Pb5(PO4)3F (space group P63/m) / r²SCAN / bulk modulus 73 GPa